Calculated properties

crystal  space group  theory  remark  result
Sr2CuPdCl8  Fmmm  TM  not the ground state  formation energy from the elements -1.58 eV/atom
Y2AlN3  Immm  optB86b-vdW  -  computed lowest direct bandgap 1.188 eV